Simulation summary

PET-OMat-S (machine-learned potential) gives HfZr3Co4Zn4 (Cm) a transverse elastic wave velocity in the polycrystal of 2.579 km s⁻¹ and an elastic Debye temperature θ_D of 345.7 K. HSE06 predicts that BaSrZrMnO6 (F-43m) (remark: not the ground state) has a transverse elastic wave velocity in the polycrystal of 4.285 km s⁻¹ and an elastic Debye temperature θ_D of 607.0 K. PBEsol gives CsKLiAlH6 (F-43m) a transverse elastic wave velocity in the polycrystal of 2.632 km s⁻¹ and an elastic Debye temperature θ_D of 369.1 K. MACE-MPA-0 (machine-learned potential) predicts that Hf4O3N2 (C2/m) has a transverse elastic wave velocity in the polycrystal of 2.195 km s⁻¹ and an elastic Debye temperature θ_D of 313.3 K.